DFT results

Q: What does r²SCAN+rVV10 shifted to the HSE06 gap give for CaMg(HAsO4)2·2H2O (P-1, No. 2)?
A: The n∞ is 1.62, the high-frequency dielectric constant ε∞ is 2.61, the RI at 589 nm is 1.63, the birefringence Δn at long wavelengths is 0.024, the 589 nm birefringence is 0.024 and the Abbe's number is 63.

Q: What does r²SCAN give for Nb6Mo (C2/m, No. 12)?
A: The unscreened free-carrier plasma energy ħω_p is 7.09 eV, the lowest principal unscreened plasma frequency is 6.43 eV, the energy of the lowest-lying plasmon is 10.81 eV, the plasmonic quality factor −ε1/ε2 at 633 nm is 0.15, the opaque-surface solar absorptance α_sol is 31 % and the daylight transmittance of a 10 nm film is 19 %.

Q: What does r²SCAN give for TiNi4Rh (F-43m, No. 216)?
A: The site-averaged Ti spin moment (incl. induced contributions) is 0.41 μB, the site-averaged Ni spin moment (incl. induced contributions) is 0.46 μB and the site-averaged Rh spin moment (incl. induced contributions) is 0.48 μB.

Q: What does r²SCAN+rVV10 give for C10H16N6O6 (P2_1/c, No. 14)?
A: The average volume per atom is 8.6 Å3/atom.

Task: estimate the HSE result for Tl3UNp2S6 (C2/m, No. 12).
Answer: calculated band gap 1.08 eV

Task: estimate the HSE result for KTl4Np3O12 (Im-3m, No. 229).
Answer: calculated band gap 0.00 eV

Task: estimate the r²SCAN result for BiCoSe (P2_13, No. 198).
Answer: modulus of the cobalt nuclear quadrupole coupling e²Qq/h 25.5 MHz, highest NQR transition frequency for Co 5.46 MHz, Se-site Vzz 3.06 ×10²¹ V/m² and Se quadrupolar asymmetry parameter ηQ 0.00

Q: What does r²SCAN+rVV10 give for Cs6Au2Br3Cl (C2/m)?
A: The electron m* (∥ b) is 0.54 m0, the electron effective mass perpendicular to the ab plane is 0.61 m0 and the electron effective mass along the a axis is 0.88 m0.

Task: estimate the r²SCAN result for Sr3Rh2Zn2 (Pbcm, No. 57).
Answer: bulk resistivity times mean free path along the axis where the product is largest 45.3 ×10⁻¹⁶ Ω m²

Q: What does r²SCAN+U give for CeCoO3 (Cmcm)?
A: The hole effective mass along the c axis is 1.7 m0, the hole effective mass along the a axis is 3.7 m0 and the b-axis hole effective mass is 7.2 m0.

Q: What does r²SCAN give for InGeF5 (Immm, No. 71)?
A: The average Bader volume per In atom is 11.1 Å³, the average Bader volume per Ge atom is 15.9 Å³ and the average Bader volume per F atom is 16.9 Å³.

Task: estimate the r²SCAN result for Nb4InAlC2 (P-6m2).
Answer: volume-normalized absorption cross section of a small nanosphere in water (400–700 nm) 11 μm²/μm³ and volume-normalized absorption cross section of a small nanosphere in water (700–1350 nm) 5.8 μm²/μm³

Task: estimate the r²SCAN result for L21 YAg2In.
Answer: mean Bader effective charge QB of Y 1.65 e, mean Bader effective charge QB of Ag -0.77 e and mean Bader effective charge QB of In -0.12 e

Task: estimate the r²SCAN+rVV10 result for PdSn4S3 (Pm, No. 6).
Answer: optical dielectric constant (real part, 633 nm) 14 and imaginary part of the dielectric constant at a wavelength of 633 nm 17

Q: What does r²SCAN+rVV10 shifted to the HSE06 gap give for Na2CeYTe4 (P2/m, No. 10)?
A: The n∞ is 2.46, the high-frequency dielectric constant ε∞ is 6.06, the RI at 589 nm is 2.66, the birefringence Δn at long wavelengths is 0.136, the 589 nm birefringence is 0.204 and the lowest photon energy with direct absorption coefficient α_dir ≥ 1 μm⁻¹ is 2.99 eV.

Q: What does r²SCAN shifted to the HSE06 gap give for LaNpO2Cl2 (P4mm)?
A: The n∞ is 2.03, the high-frequency dielectric constant ε∞ is 4.13, the RI at 589 nm is 2.08, the birefringence Δn at long wavelengths is 0.067, the 589 nm birefringence is 0.082 and the Abbe's number is 23.